First-principles data

compound & symmetry & system & method & density of electronic states g(E) within roughly 0.4 eV on either side of the Fermi level [states/eV per atom] \\
\hline
ZnCu2GeTeSe3 & Cm & - & AM05 & 0.136 \\
AuGa & Pnma & Pt substituting for Au, 1 in 16 & DFT (PBEsol) & 0.253 \\